Simulation summary

formula & space group & functional & cV(298 K) [kJ/(kg K)] \\
\hline
SrCuF4 & I4/mcm, No. 140 & r2SCAN & 0.573 \\
RbRa2Ni2F9 & R3m, No. 160 & r2SCAN+U & 0.380 \\
ZnInON & Pca21, No. 29 & r2SCAN & 0.377 \\
Tb(OH)2Cl & P21/m, No. 11 & r2SCAN+rVV10 & 0.438 \\
CsSmCdTe3 & Cmcm, No. 63 & r2SCAN+rVV10 & 0.189 \\
Sr3CaPtO6 & R-3c, No. 167 & r2SCAN & 0.382 \\
CrB6H16 & P-1, No. 2 & r2SCAN+rVV10 & 1.53 \\
MgAl2O4 & P3m1, No. 156 & r2SCAN & 0.805 \\
monoclinic TbO(OH) & - & r2SCAN & 0.372 \\
zircon-type LaVO4 & - & r2SCAN & 0.445 \\
BiGaCr2S6 & P21/m, No. 11 & r2SCAN & 0.388 \\
Li2(N2H4)(BH4)2 & P212121, No. 19 & r2SCAN+rVV10 & 2.45 \\
Cu2CdSiSe4 & Pmn21, No. 31 & r2SCAN & 0.319 \\
MgHgZn2Se4 & I-42m, No. 121 & r2SCAN+rVV10 & 0.281 \\
NdTaO4 & P2/c, No. 13 & r2SCAN & 0.295 \\
Gd4Al4O11 & Pm, No. 6 & r2SCAN & 0.387 \\